With r2SCAN, we obtain for F on O's site next to La on Zr's site in monoclinic ZrO2 (P21/c) (in its lowest form at each charge) (remark: not checked against measurements) a relaxation volume (charge 0) of 13.9 Å³, a slope of the formation energy with tensile biaxial strain in the (001) plane (charge 0) of -245 meV/% and a slope of the formation energy with tensile strain under uniaxial stress along [100] (charge 0) of -82 meV/%.

Calculations on an O atom (bonded to 1 In and 3 Zn; 2.98 Å from the defect) at an O vacancy (charge 0; the missing O was bonded to 1 In and 2 Zn; nearest metals In at 1.2 Å, Zn at 1.8 Å, Zn at 1.8 Å, In at 3.4 Å and Zn at 3.5 Å) in amorphous In-Zn oxide (In:Zn = 1:1) with r2SCAN (remark: such values missed their lab check; a learned potential made the glass) yield a quadrupole coupling C_Q of ¹⁷O of -1.14 MHz and a field-gradient asymmetry η of 0.56.

Calculations on a complex of one nitrogen vacancy and 2 fluorine atoms near the interface of SiO$_{2}$ on the polar surfaces of GaN (1.3 Å into the GaN from interface 1, the Ga face, (0001), of GaN against SiO2) with HISS (remark: one site in one model; shallow levels aren't counted) yield a stable charge with the Fermi level at the VBM of GaN of 1 e and a stable charge with the Fermi level at the CBM of GaN of -1 e.

Calculations on Sn (I41/amd) (white-tin-type structure, in tension along [100], other stresses relaxed) with RPBE (remark: not checked against measurements; so low a stress is rough, and there may be a later peak; the structure may change to another form before the highest stress; the functionals may not fail in the same way; the crystal gives way abruptly) yield an engineering tensile strain at the peak stress of 1.75 %.

With PBEsol ΔSCF on r2SCAN+rVV10 geometries, we obtain for a Cl atom (in ClH2Si; bonded to Si) of the adsorbed product of the step O-H* + SiH2Cl2 → O-SiH2Cl* + HCl on hydroxylated (001) surface of anatase TiO$_{2}$ with 4.7 terminal OH groups per nm² (coverage 0.78 per nm²) (remark: its lab check passed, but had no case like this; the real surface's full reconstruction is left out; the product may have lower forms) a core-level Cl 2p3/2 binding energy (from the vacuum level of the adsorbate-free surface, calibrated to one measured line) of 205.07 eV.

Calculations on a Zn atom (bonded to 4 O; 3.27 Å from the defect) at an O vacancy (charge 0; the missing O was bonded to 1 In, 1 Ga and 1 Zn; nearest metals Ga at 1.7 Å, Zn at 1.7 Å, In at 2.2 Å, In at 3.0 Å and Zn at 3.3 Å) in amorphous In-Ga-Zn oxide (In:Ga:Zn = 2:1:3) with r2SCAN (remark: such values missed their lab check; a learned potential made the glass) yield a quadrupole coupling C_Q of ⁶⁷Zn of 22.7 MHz and a field-gradient asymmetry η of 0.78.

With G0W0@ωB97X-D3(BJ)//ωB97X-D3(BJ), we obtain for gaseous W(NtBu) (name: (tert-butylimido)tungsten) (remark: not checked against measurements) a binding energy of occupied level 1 (counted from the highest, with levels of like energy grouped) of 6.4 eV, a binding energy of occupied level 2 (counted from the highest, with levels of like energy grouped) of 7.4 eV, a binding energy of occupied level 3 (counted from the highest, with levels of like energy grouped) of 7.8 eV, a binding energy of occupied level 4 (counted from the highest, with levels of like energy grouped) of 10.3 eV, a binding energy of occupied level 5 (counted from the highest, with levels of like energy grouped) of 12.5 eV and a binding energy of occupied level 6 (counted from the highest, with levels of like energy grouped) of 12.9 eV.

With r2SCAN, we obtain for a Si vacancy with added H near the interface of Si4O5N2 on Si(001) (1.0 Å into the Si from interface 1) (remark: one site in one model; the passivant doesn't stay bonded at the defect; the defect moves or rebonds away from this site; this method missed its lab check) a Si-H bond length (charge state +1) of 1.458 Å, a harmonic Si-H stretch wavenumber (charge state +1) of 2358 cm-1, an anharmonic Si-H stretch wavenumber (charge state +1) of 2295 cm-1, a harmonic Si-D stretch wavenumber (charge state +1) of 1696 cm-1 and an anharmonic Si-D stretch wavenumber (charge state +1) of 1664 cm-1.

With r2SCAN, we obtain for an O atom (bonded to 2 In and 2 Ga; 3.86 Å from the defect) at an O vacancy (charge +2; the missing O was bonded to 1 In and 2 Ga; nearest metals Ga at 2.1 Å, Ga at 2.2 Å, In at 2.3 Å, Ga at 3.2 Å and In at 3.5 Å) in indium gallium oxide (amorphous, 2 In per 1 Ga) (remark: not checked against measurements; a learned potential made the glass; without the cell's charged background, about 0.2 eV higher per unit of positive charge; with the core hole its sign may differ) an initial-state O 1s binding-energy shift (relative to its element's mean in the defect-free film) of 0.42 eV and an initial-state O 1s binding-energy shift (relative to the same atom without the defect) of 0.54 eV.

Calculations on Pca2₁ Hf$_{0.5}$Zr$_{0.5}$O$_{2}$ with Sr on 6.25% and W on 6.25% of the cation sites (stress-free, one quasi-random Hf14Zr14Sr2W2O64 cell) with PBEsol (remark: not checked against measurements) yield a mean optical permittivity of 5.41.

Calculations on the Ru(acac)3* → Ru(CH$_{3}$C(O)CHC(CH$_{2}$)O)(acac)2* + H* step on ruthenium (0001) bearing 15.7 adsorbed Zn atoms per nm² (1.59 nm² cell, acac: acetylacetonate) with r2SCAN+rVV10//rev-vdW-DF2 (remark: the same calculation in rev-vdW-DF2 missed its lab check on clean surfaces' barriers) yield an activation barrier from the adsorbed reactant of 1.19 eV and an energy of the transition state relative to the gas-phase reactant of 0.45 eV.

Calculations on the reaction CH2CH* → CH2C* + H* on Al-terminated Ni2Al3(10-11) with harmonic transition-state theory on optB88-vdW//rev-vdW-DF2 (remark: the same calculation in rev-vdW-DF2 missed its lab check on barriers) yield a log10 of the forward rate constant in s⁻¹ (200 °C) of 6.2, a log10 of the forward rate constant in s⁻¹ (300 °C) of 7.4, a log10 of the forward rate constant in s⁻¹ (400 °C) of 8.3 and a log10 of the backward rate constant in s⁻¹ (300 °C, per site at unit coverages) of 3.6.